Simulation summary

crystal, symmetry, theory, remark, result
ZrCoAs, F-43m, r2SCAN meta-GGA, -, crystallographic density Dx 7.65 g/cm3; decomposition energy ΔEd (compound minus competing phases) -3 meV atom⁻¹; cohesive energy (E_coh) 5.32 eV/atom
InZrN, P3m1, r2SCAN meta-GGA, -, ΔEf -1.28 eV/atom
La2MgGeO6, P21/c, HSE06 hybrid DFT, -, calculated electronic band gap 5.67 eV
Cu2FeRh3O7, R3m, r2SCAN+U, the magnetic order is undecided, net spin moment 0.00 μB per atom